Simulation summary

formula, space group, case, functional, calculated minimum direct energy gap [eV]
(010) Ge₃Se₂Te surface, P2₁/m, 4.0 Å film, HISS, 2.258
(110) ordered Cd₀.₅Zn₀.₅Te surface, Pmc2₁, 7.7 Å film, HSE12, 2.626
(100) MgTl₂SiTe₄ surface, I4̄2m, 8.3 Å film, HISS, 1.715
(112̄0) NaRhSe₂ surface, R3̄m, 7.6 Å film, HSE06 hybrid DFT, 1.161